{"formula": "AlCa2CoO6", "sg": "C2/m", "xc": "HSEsol", "remark": "doubtful: the run may have ended in a false, metastable or unconverged electronic or spin state", "largest local spin magnetic moment μ_spin [μB]": 1.706}